At the r²SCAN+rVV10 level, the band of the O-H stretch of OH bonded to Si (2 modes per cell) at the reacting site before the step O-H* + SiHCl3 → O-SiHCl2* + HCl on amorphous SiO2 with 4.1 OH per nm² (1.5 nm² cell) (remark: such values missed their lab check in r2SCAN+rVV10; one small patch, and a learned potential made the glass) shows a harmonic wavenumber of the lowest mode in the band of 3831 1/cm, an upper end of the band's harmonic frequency range of 3861 1/cm, a harmonic wavenumber ν̃ probed by a surface-normal electric field of 3859 1/cm and a ν̃_harm for in-plane polarised light of 3835 1/cm. According to r²SCAN+rVV10, the band of the bend of SiH bonded to three Si (10 modes per cell) at the reacting site before the step Si-H* + SiMe3(NMe2) → Si-SiMe3* + HNMe2 on Si(111), with one H on each top Si atom (1.2 nm² cell) has a harmonic wavenumber of the lowest mode in the band of 620 1/cm and an upper end of the band's harmonic frequency range of 637 1/cm.